DFT results

1. Ti2Ta2Ru3Cu [R3m], Ag substituting for Cu, 1 in 4: r2SCAN density of states within about 0.4 eV of the Fermi energy 0.657 states/eV per atom
2. C3Nb5W [P3m1]: r2SCAN+SOC density of states within about 0.4 eV of the Fermi energy 0.387 states/eV per atom
3. TaIr [Pmma], Cu substituting for Ta (site 2 of 2), 1 in 12: r2SCAN density of states within about 0.4 eV of the Fermi energy 0.665 states/eV per atom
4. Ca4MgAg3 [P4/mmm], neutral Mg-on-Ca antisite, 32-atom cell: PBEsol density of states within about 0.4 eV of the Fermi energy 0.696 states/eV per atom
5. Ba2Ag4SbAs3 [P-4m2], neutral Ag vacancy (site 3 of 3), 30-atom cell: HSE12s density of states within about 0.4 eV of the Fermi energy 0.338 states/eV per atom
6. NiSb4SnTi10 [C2], neutral Ni-on-Ti antisite defect (15-fold site), supercell of 32 atoms: r2SCAN density of states within about 0.4 eV of the Fermi energy 0.918 states/eV per atom
7. AuBaGe [P63/mmc], substitutional Rb impurity at the Ba site, 5.56% Rb doping: r2SCAN+SOC density of states within about 0.4 eV of the Fermi energy 0.655 states/eV per atom
8. Br2CoO2Sr2 [I4/mmm], substitutional Cl impurity at the O site, substitution level 1/10: LDA density of states within about 0.4 eV of the Fermi energy 0.599 states/eV per atom, near-EF spin polarization -85.10 %, net spin magnetisation per cell 11.35 Bohr magnetons, max. atomic spin moment ms 1.986 Bohr magnetons
9. L12 titanium trialuminide, substitutional W impurity at the Ti site, 6.25% W doping: rMS-RPBEl density of states within about 0.4 eV of the Fermi energy 0.533 states/eV per atom
10. LaCu2Bi2S2O4 [C2/m], B substituting for S, 1 in 8: r2SCAN+D3(BJ) density of states within about 0.4 eV of the Fermi energy 0.206 states/eV per atom
11. Al4C5Zr2 [R-3m], substitutional Mo impurity at the Zr site, substitution level 1/6: optPBE-vdW density of states within about 0.4 eV of the Fermi energy 0.201 states/eV per atom
12. Ga4Ni3RuY2 [P-4m2]: mBEEF density of states within about 0.4 eV of the Fermi energy 0.540 states/eV per atom
13. AgAu2Sn [Cmc21]: AM05 density of states within about 0.4 eV of the Fermi energy 0.362 states/eV per atom
14. HfSeTe [Pm], substitutional P impurity at the Se site (site 2 of 4), substitution level 1/8: r2SCAN density of states within about 0.4 eV of the Fermi energy 0.193 states/eV per atom
15. Ti2Ru4PtAl3 [R3m], neutral Pt-on-Ru antisite (site 2 of 4), 30-atom cell: r2SCAN density of states within about 0.4 eV of the Fermi energy 0.214 states/eV per atom
16. MoTe8TiW2 [P3m1], neutral W monovacancy (site 2 of 2), supercell of 36 atoms: r2SCAN+rVV10 density of states within about 0.4 eV of the Fermi energy 0.481 states/eV per atom
17. Ir2Ru [Immm]: HSE06 density of states within about 0.4 eV of the Fermi energy 0.699 states/eV per atom
18. AuSn3Sr3 [P-1]: r2SCAN density of states within about 0.4 eV of the Fermi energy 0.283 states/eV per atom
19. AlCo2Mo [Fm-3m]: LDA density of states within about 0.4 eV of the Fermi energy 1.184 states/eV per atom, near-EF spin polarization -13.72 %, max. atomic spin moment ms 0.871 Bohr magnetons
20. Au3Ca4Sb [I4/mmm]: mBEEF density of states within about 0.4 eV of the Fermi energy 0.428 states/eV per atom
21. Ag4Al3 [Immm], neutral N interstitial, supercell of 35 atoms: r2SCAN+D4 density of states within about 0.4 eV of the Fermi energy 0.259 states/eV per atom
22. Mg8Au3Bi2 [Cmmm]: WC density of states within about 0.4 eV of the Fermi energy 0.266 states/eV per atom
23. Se3TaTeW [Imm2], neutral Se monovacancy (site 2 of 3), supercell of 24 atoms: LDA density of states within about 0.4 eV of the Fermi energy 0.476 states/eV per atom
24. Al5Ir4Pt [P4/mmm], substitutional Si impurity at the Al site (next to 8 Ir), substitution level 1/20: PBEsol density of states within about 0.4 eV of the Fermi energy 0.219 states/eV per atom
25. Br2Cl4Ta2Zn [C2/m]: HSE06+D3(BJ) (remark: doubtful: the average over energy may be far from the value at the Fermi level itself, and can even change the other way) density of states within about 0.4 eV of the Fermi energy 0.158 states/eV per atom
26. Bi2Sr6Zn [P31m], neutral Sr monovacancy (11-fold site), supercell of 27 atoms: LDA (remark: doubtful: the average over energy may be far from the value at the Fermi level itself, and can even change the other way) density of states within about 0.4 eV of the Fermi energy 0.549 states/eV per atom
27. Co8Nb3Pt [P3m1], substitutional Ta impurity at the Nb site (next to 12 Co, 1 Nb and 3 Pt), substitution level 1/9: PBEsol (remark: not the ground state) density of states within about 0.4 eV of the Fermi energy 1.311 states/eV per atom, near-EF spin polarization -7.26 %, net spin magnetisation per cell 5.277 Bohr magnetons, max. atomic spin moment ms 0.673 Bohr magnetons
28. Al4Ca3Sn2 [P31m], neutral Ca-on-Sn antisite defect, supercell of 54 atoms: HSE06 density of states within about 0.4 eV of the Fermi energy 0.301 states/eV per atom
29. N3Ti2Zr [I4/mmm], neutral N monovacancy (next to 2 Ti and 4 Zr), supercell of 30 atoms: LDA density of states within about 0.4 eV of the Fermi energy 0.428 states/eV per atom
30. PdIn2 [I4/mcm]: r2SCAN density of states within about 0.4 eV of the Fermi energy 0.376 states/eV per atom
31. P2Se4Zr5 [C2/m], neutral native P interstitial, supercell of 33 atoms: vdW-DF3-opt1 density of states within about 0.4 eV of the Fermi energy 0.378 states/eV per atom
32. AlAsGa6Sb6 [R3m], neutral native As interstitial, supercell of 42 atoms: HSE06 density of states within about 0.4 eV of the Fermi energy 0.096 states/eV per atom